rev-vdW-DF2//r2SCAN+rVV10 predicts that the etch step (*O)2SiF2 + HCl(g) → (*O)SiClF2 + *OH (HCl breaking the Si-O back bond; once the site has reacted with 1 HF) on α-cristobalite SiO2(101) with 4.9 NH2 per nm² (1.63 nm² surface cell) (remark: r2SCAN+rVV10 missed its lab check on barriers; the surface is metastable, as it has a lower form) has a transition-state energy relative to the separated reactants of 0.91 eV and an activation barrier in the backward direction from an intermediate of 0.59 eV.